First-principles data

OH-terminated α-cristobalite SiO2(101) with 4.9 single Si-OH groups per nm², band of the bend of OH bonded to C and Hf (mixed with the wag of CH2 bonded to C and O; twist of CH2 bonded to C and O; the higher in wavenumber of 2 such; one mode per cell) at the reacting site after the step O-HfCl3* + glycol → O-HfCl2(OCH2CH2OH)* + HCl (earlier: HfCl4 binds at O-H and loses Cl as HCl), 1.6 nm² cell; r²SCAN+rVV10 (remark: not checked against measurements; the product may have lower forms); IR intensity per cell with the field normal to the surface 9.6 km/mol